Computed values

crystal	symmetry	case	theory	remark	result
fourth transition state in the aqueous cleavage of the Si-O bond of Si(OH)3-OSiH3 (a cluster model of SiO2) by water	-	3 further explicit waters, in pure water, associative path; at this point: Si-O breaks	B3LYP-D4/C-PCM	-	Si(central)–O(leaving) bond length 2.267 Å; abs(ν_imag) 163 1/cm
amorphous InGaZnO₄	-	O atom (bonded to 1 In and 2 Ga; 2.50 Å from the defect) at an O vacancy holding two H (charge +2; as one H on metal and a hydroxyl; the missing O was bonded to 3 In and 1 Ga; nearest metals In at 2.1 Å, In at 2.2 Å, Ga at 2.3 Å, In at 2.4 Å and Ga at 3.4 Å)	HSE06 on r2SCAN geometries	such values missed their lab check; a learned potential made the glass	¹⁷O C_Q 6.58 MHz
NiCl2(10-14)	-	reaction Ni* + 2 Cl* + 2 CH4(g) → Ni vacancy + Ni(CH3)2(g) + 2 HCl(g) at a top Ni atom (originally bonded to 5 Cl), 1.44 nm² cell	RPBE//r2SCAN+rVV10	r2SCAN+rVV10 missed its lab check on which materials etch; another spin state is close in energy; its electronic state is in doubt	overall energy of reaction per atom etched 4.49 eV
Ti replacing Al at the 180° (21-30) DW in wurtzite-phase AlN	-	an IDB* with a kink every 2½ cells, whose step moves those kinks, charge +1, one defect per 82 Å² of wall	r2SCAN on r2SCAN+rVV10 geometries	not checked against measurements	activation energy for motion of an equal area of pristine domain wall 1.027 eV
reaction Ru(EtCp)(dmpd)* → Ru(EtCp)* + dmpd* on Ru(0001)	-	dmpd: 2,4-dimethylpentadienyl	r2SCAN+rVV10//rev-vdW-DF2	the same calculation in rev-vdW-DF2 missed its lab check; only an estimate, as no saddle converged	saddle-point energy with respect to the gaseous reactant -1.10 eV
M-phase (P21/c) HfO₂ (011) film with 8 layers of metal ions and vacuum on both sides	-	with 1 H2O taken up on each face per 37 Å² cell	r2SCAN+rVV10	not checked against measurements	out-of-plane distance between metal-ion layers 1 and 2, numbered from each free surface and averaged over the two 1.400 Å; out-of-plane distance between metal-ion layers 2 and 3, numbered from each free surface and averaged over the two 2.200 Å; out-of-plane distance between metal-ion layers 3 and 4, numbered from each free surface and averaged over the two 1.502 Å; out-of-plane distance between metal-ion layers 4 and 5, numbered from each free surface and averaged over the two 2.159 Å
the gas-phase ion-pair formation e⁻ + GaCl2(AsH3) → GaCl2⁻ + AsH3⁺ + e⁻	-	-	CCSD(T)//ωB97X-D3(BJ)	not checked against measurements	reaction threshold energy from thermochemistry at 0 K 6.92 eV
W2N	I41/amd	randomly placed H atoms on N sites, 6.2 per 100 lattice sites, or 19% of the N sites	DFT-PBEsol	-	d_min(H–H) 2.78 Å; closest H···N contact 2.86 Å; closest H···W contact 1.97 Å; d_min(N–N) 2.76 Å; closest N···W contact 2.06 Å; d_min(W–W) 2.63 Å
amorphous ternary oxide containing indium and gallium in a mole ratio of 1 to 5	-	In atom (neighbours O at 2.09, 2.12, 2.17, 2.22, 2.24 and 2.32 Å; nearest metal Ga at 3.21 Å; 3.74 Å from the defect) at an O vacancy holding one H (charge 0; as H on metal; the missing O was bonded to 1 In and 2 Ga; nearest metals In at 1.9 Å, Ga at 2.0 Å, Ga at 2.3 Å, Ga at 3.2 Å and Ga at 3.6 Å)	HSE06 on r2SCAN geometries	not checked against measurements; a learned potential made the glass; this method's Ga and In couplings were 30 to 70% too small in two measured radicals; the isotropic part lacks core polarization; this form is never the stable one in HSE06	¹¹⁵In isotropic hyperfine coupling constant -22.4 MHz; A_min(¹¹⁵In) (hyperfine principal value of smallest magnitude) -22.0 MHz; intermediate-magnitude principal value of the ¹¹⁵In hyperfine tensor -22.2 MHz; largest-magnitude principal value of the ¹¹⁵In hyperfine tensor -23.0 MHz
3-hexyne adsorbed on α-cristobalite SiO2(101) with 4.9 single silanols per nm²	-	coverage 0.61 per nm², intact	HSE06-D3//r2SCAN+rVV10	the same calculation in r2SCAN+rVV10 missed its lab check	adsorption energy, defined as E(adsorbate/surface) − E(surface) − E(free adsorbate) -0.77 eV
F₂ adsorbed on the bare (111) facet of Ir	-	coverage 0.98 per nm², reacted: split into 2 × F (on Ir), 1 F-F bond opened	rev-vdW-DF2	-	shortest F-Ir bond length between adsorbate and surface 1.94 Å
gas-phase dissociative ionization e⁻ + SiH3(Me-amd) → SiH2(Me-amd) + H⁺ + 2 e⁻	-	Me-amd: N,N'-dimethylacetamidinato	r2SCAN-D4//ωB97X-D3(BJ)	not checked against measurements	reaction threshold energy from thermochemistry at 0 K 17.27 eV